Computed values

[r²SCAN+rVV10] HfIn2F6 (P-3m1): m_h* (ab plane) = 0.22 m0, c-axis hole mass m_h,c = 5.4 m0
[HSE06 hybrid DFT] ZnBeGe2As4 (I-42m): theoretical smallest direct gap = 0.73 eV, theoretical band gap including spin-orbit coupling = 0.35 eV, theoretical smallest same-k valence-to-conduction gap with SOC = 0.62 eV
[r2SCAN meta-GGA] Pu2N2F (C2/m): local magnetic moment on Pu = 3.95 Bohr magnetons, local magnetic moment on N = -0.20 Bohr magnetons, local magnetic moment on F = 0.03 Bohr magnetons
[r2SCAN meta-GGA] Ca6ZnAl (I4/mmm): optical reflectivity R at 450 nm = 42 %, optical reflectivity R at 550 nm = 67 %, optical reflectivity R at 633 nm = 75 %, optical reflectivity R at 650 nm = 75 %